Computed values

## Zn₃BeS₄ (space group P4̄3m, No. 215)
HSE results
remark: doubtful: it includes the strain energy of another functional's geometry
BeS–ZnS mixing energy (F4̄3m endmembers as reference): 24.12 meV atom⁻¹

## Ni₃CoMoSi₇ (space group R3m, No. 160), neutral Mo antisite on the Si site (MoSi) (site 7 of 7), cell size N_atoms = 36
LDA results
D(E) averaged from about 0.4 eV below to about 0.4 eV above EF: 0.460 states/eV per atom

## ordered Cd₀.₅Zn₀.₅O (space group Cm, No. 8), ε_biaxial = +3%, strain plane (101̄0) in the ordered-cell basis
PBEsol+U results
calculated occupied-unoccupied gap: 0.016 eV

## ordered W₀.₅Mo₁.₅N(010) slab (space group Imm2, No. 44), t_film = 6.4 Å
GGA-PBE results
D(E) averaged from about 0.2 eV below to about 0.2 eV above EF: 0.749 states/eV per atom

## PbSnZr₂Ba₄O₁₂ (space group I4/mmm, No. 139)
GGA-PBE results
E_form: -2.6 eV atom⁻¹

## VMn₂PO₇ (space group Cm, No. 8)
PET-OMat-S (machine-learned potential) results
Mn₂V₂O₇–Mn₂P₂O₇ mixing energy (C2/m endmembers as reference): -8.730 meV atom⁻¹

## B6P (space group R-3m), (10-11) surface, 9.5 Å film
LDA results
γ_surf: 3.7 J m⁻²

## Ag₄SrAsSb (space group R3m, No. 160), neutral As antisite on the Sb site (AsSb), cell size N_atoms = 28
TPSS results
D(E) averaged from about 0.4 eV below to about 0.4 eV above EF: 0.144 states/eV per atom

## ferroelectric sodium nitrite(100) slab, t_film = 3.5 Å
PBE+D2 results
remark: doubtful: it includes the strain energy of another functional's geometry
γ_surf: 0.3 J m⁻²

## niobium(V) oxide (Nb₂O₅) (space group Pbam, No. 55), Sn substitutional on Nb (SnNb), substitution level 1/8
r²SCAN results
a: 5.650 Å
unit-cell edge length b: 12.26 Å
lattice parameter c: 3.579 Å
doped-site bond distance d_avg, averaged over the 5 nearest neighbours: 2.001 Å
lattice volume change on a per-atom basis: 2.920 %

## PTaC₂, Sb substitutional on P (SbP) (4-fold site) in a sheet, substitution level 1/8
GGA-PBE results
D(E) averaged from about 0.4 eV below to about 0.4 eV above EF: 0.283 states/eV per atom

## zirconium disilicide (ZrSi₂) (space group C2/c, No. 15), Hf substitutional on Zr (HfZr), substitution level 1/10
r²SCAN results
D(E) averaged from about 0.4 eV below to about 0.4 eV above EF: 0.227 states/eV per atom